GeSi4C5 in I-4m2, #119 by GFN1-xTB (tight binding) => lowest Γ-point phonon frequency excluding acoustic modes (imaginary reported as negative) 162.3 cm⁻¹
zirconium(IV) telluride in R-3m, #166, under 3 GPa by HSE06+D3(BJ) => lowest Γ-point phonon frequency excluding acoustic modes (imaginary reported as negative) 107.6 cm⁻¹
ZrSn2S4Se2 in P3m1, +3% uniaxial strain along [11-20], other dimensions held by HSE06+D3(BJ) => lowest Γ-point phonon frequency excluding acoustic modes (imaginary reported as negative) 25.50 cm⁻¹
InGa2BP4 in R3m, #160, under biaxial strain of +0.5% in the (0001) plane by PET-OMat-S (machine-learned potential) => lowest Γ-point phonon frequency excluding acoustic modes (imaginary reported as negative) 49.48 cm⁻¹
Pt2Pd2Mg in Immm, #71, with the lattice vectors of Pt2Pd2Zn by r2SCAN meta-GGA => lowest Γ-point phonon frequency excluding acoustic modes (imaginary reported as negative) 70.50 cm⁻¹
LuTa2Ru3 in P4/mmm, #123 by PET-OMAD-S (machine-learned potential) => lowest Γ-point phonon frequency excluding acoustic modes (imaginary reported as negative) 67.89 cm⁻¹
In4GaSb5 in Imm2, #44, under biaxial strain of +2.4% in the (001) plane, other dimensions fixed by r2SCAN meta-GGA => lowest Γ-point phonon frequency excluding acoustic modes (imaginary reported as negative) 39.69 cm⁻¹
Mg2ScPd3 in P4/mmm, #123, [110] axis strained uniaxially by +3% by PET-OMAD-S (machine-learned potential) => lowest Γ-point phonon frequency excluding acoustic modes (imaginary reported as negative) 83.30 cm⁻¹
Au7Sn in Fm-3m, #225 by r2SCAN meta-GGA => lowest Γ-point phonon frequency excluding acoustic modes (imaginary reported as negative) 31.34 cm⁻¹
A15-type V3Ge, [001] axis strained uniaxially by -1% by HSE06 hybrid DFT => lowest Γ-point phonon frequency excluding acoustic modes (imaginary reported as negative) 107.6 cm⁻¹
KRbLaYTe4 in P2/m, -1.6% biaxial strain in the (001) plane by DFT (PBEsol) => lowest Γ-point phonon frequency excluding acoustic modes (imaginary reported as negative) 44.48 cm⁻¹
HfSn2Se6 in R-3, #148, under 2 GPa by HSE06+D3(BJ) => lowest Γ-point phonon frequency excluding acoustic modes (imaginary reported as negative) 38.07 cm⁻¹
Ag5Al in P4/mmm, at 3 GPa by PET-MAD-S 1.6 (machine-learned potential) => lowest Γ-point phonon frequency excluding acoustic modes (imaginary reported as negative) 64.93 cm⁻¹
Mg2CdZnS4 in R3m, #160 by r2SCAN meta-GGA => lowest Γ-point phonon frequency excluding acoustic modes (imaginary reported as negative) 69.48 cm⁻¹
MgMnCo2 in P4/mmm, #123 by PET-OMat-S (machine-learned potential) => lowest Γ-point phonon frequency excluding acoustic modes (imaginary reported as negative) 191.0 cm⁻¹
Sn3Si7 in I-4m2, +3% uniaxial strain along [110] by SevenNet-l3i5 (machine-learned potential) => lowest Γ-point phonon frequency excluding acoustic modes (imaginary reported as negative) 43.68 cm⁻¹
SrCuBi in I41md, #109 by r2SCAN meta-GGA => lowest Γ-point phonon frequency excluding acoustic modes (imaginary reported as negative) 46.42 cm⁻¹
kesterite-type copper zinc tin sulphide by DFT-LDA => lowest Γ-point phonon frequency excluding acoustic modes (imaginary reported as negative) 76.56 cm⁻¹
In7P5Sb2 in R3m, #160 by DFT (PBEsol) => lowest Γ-point phonon frequency excluding acoustic modes (imaginary reported as negative) 22.28 cm⁻¹
EuSb2O4I in P4/mmm, #123 by MACE-MPA-0 (machine-learned potential) => lowest Γ-point phonon frequency excluding acoustic modes (imaginary reported as negative) 49.16 cm⁻¹
D022 NbAl3 in I4/mmm, -1.5% uniaxial strain along [100] by PET-OMat-S (machine-learned potential) => lowest Γ-point phonon frequency excluding acoustic modes (imaginary reported as negative) 173.6 cm⁻¹
ZrPdCuSn in F-43m, #216 by DFT (PBEsol) => lowest Γ-point phonon frequency excluding acoustic modes (imaginary reported as negative) 110.3 cm⁻¹
Zr2Al3Ge in Pmm2, #25 by MACE-MPA-0 (machine-learned potential) => lowest Γ-point phonon frequency excluding acoustic modes (imaginary reported as negative) 98.13 cm⁻¹
V7Cr in I4/mmm, #139, under biaxial strain of -1.5% in the (001) plane by DFT (PBEsol) => lowest Γ-point phonon frequency excluding acoustic modes (imaginary reported as negative) 156.4 cm⁻¹